Simulation summary

Crystal  Space group  Functional  Volume [Å³/atom]
LiWO₂  R3̄m  GGA-PBEsol  9